Calculated properties

Crystal & System & Method & Remark & Mg 2p3/2 core ionization energy (relative to the vacuum level of the surface with no adsorbate, calibrated using one experimental peak) [eV] \\
\hline
pristine MgO (100) facet & surface Mg atom (bonded to 5 O, and to N of the adsorbate; 0.1 Å above the adsorbate-free surface's top heavy atom; Mg-O 2.03 to 2.31 Å, Mg-adsorbate N 2.45 Å) beside intact adsorbed W(NtBu)2(NMe2)2, adsorption density 0.57 nm⁻² & r2SCAN ΔSCF on r2SCAN+rVV10 geometries & its lab check passed, but had no case like this; its calibration, in a metal, may not carry over & 53.77 \\